First-principles data

formula & symmetry & system & theory & nearest-neighbor Se-Zr distance (charge state 0) [Å] & Se off-site displacement, q = 0 [Å] & nearest-neighbor Se-Zr distance (charge state -2) [Å] & Se off-site displacement, q = -2 [Å] \\
\hline
monoclinic ZrO₂ & P2₁/c, No. 14 & Se-on-O substitution, 4e Wyckoff site with mixed coordination by zirconium (3) and oxygen (1), ⟨d⟩ = 2.21 Å over all neighbours & DD-RSH-CAM & 2.49 & 0.91 & 2.48 & 1.16 \\